{"formula": "Cr2CoGa", "sg": "Fm-3m", "case": "at 1.5 GPa", "xc": "DFT-PBE", "computed VBM–CBM gap [eV]": 0.0}